First-principles data

transition-state theory on rev-vdW-DF2//r2SCAN+rVV10 run on clean W(110), reaction Si(nBu)(OH)3 → Si(nBu)(OH)2* + OH* (Si(nBu)(OH)3 = butyltrihydroxysilane), A = 1.13 nm², P = 10 Pa (remark: this method missed its lab check on sticking probabilities) finished: log10 of the reverse rate constant in s⁻¹ (250 °C) = 6.1
transition-state theory on optB88-vdW//r2SCAN+rVV10 run on bare TiN(100), reaction [C4H9S]* + ZrCl4 → Cl* + [C4H9S]ZrCl3 at a full inhibitor layer of butanethiol (bound by BuSH → C4H9S* + ½ H2; 5.6 per nm²), 1.78 nm² cell, gas at 10 Pa (remark: not checked against measurements; from a constrained structure, not a true saddle; in the adsorbed product the ligand only bridges to the surface; other bonds change too; the reference layer relaxed to a lower form; the top may be a constrained point on the way into the layer; with estimated vibrations) finished: log10 of the reverse rate constant in s⁻¹ (250 °C) = -3.8